Calculated properties

| Crystal | System | Method | Remark | Average cation–H$_2$O bond length for 1-fold coordinated H$_2$O on the positive polar surface [Å] | Mean q$_{Bader}$ of H$_2$O bound to 1 cation (P+ surface) [e] |
|---|---|---|---|---|---|
| isolated slab with 8 metal-atom layers built from bulk ferroelectric Pca21 ZrO$_2$ in the (101) orientation | polar axis c, with 4 H2O taken up on each face and 1 × (H⁺ taken off on the positive face and H⁺ added on the negative face) per 37 Å² cell | r2SCAN+rVV10 | not checked against measurements | 2.37 | -0.01 |